Computed values

According to HSE06, PdU2S4 (space group Fdd2) has a computed energy band gap of 1.03 eV. According to r2SCAN+rVV10, C12H9ClN2O4 (space group P-1) has a number of electrons in occupied 2p states per C atom of 2.7, a normalized first moment of the occupied C 2p projected density of states about the VBM of -5.02 eV, a number of electrons in occupied 1s states per H atom of 0.7, a normalized first moment of the occupied H 1s projected density of states about the VBM of -5.94 eV, a number of electrons in occupied 2p states per O atom of 4.7 and a normalized first moment of the occupied O 2p projected density of states about the VBM of -3.42 eV. At the r2SCAN+rVV10 level, C14H11N2NdO11 (space group P-1) shows a m_e* of 6.60 m₀. At the r2SCAN level, Ca5Au2Bi (space group I4/mcm) shows a worst-axis resistivity scaling figure of merit ρ_0 × λ of 40.4 ×10⁻¹⁶ Ω m² and a transport spin polarization P_t of 16 %. At the r2SCAN level, Mg4Au2Ga (space group R-3m) shows a worst-axis resistivity scaling figure of merit ρ_0 × λ of 15.3 ×10⁻¹⁶ Ω m². At the r2SCAN+rVV10 level, (C4H4N2)(C6H2O4Cl2) (space group P-1) shows an abs(C_Q) for Cl of 71.4 MHz and a max. NQR freq. (Cl) of 35.8 MHz. At the r2SCAN level, Sc3Co2Si4 (space group C2/m) shows a bulk modulus B of 133 GPa. At the r2SCAN level, Pt5Au3 (space group Cmmm) shows a free-carrier plasma energy without interband screening of 5.74 eV, a minimum unscreened plasma energy over polarizations of 5.59 eV, a plasmonic quality factor −ε_1/ε_2 at 633 nm of 0.78, a solar absorptance of an opaque sample of 26 %, a visible light transmittance of a 10 nm film of 23 % and a spectral extent of optical hyperbolicity of 0.00 eV.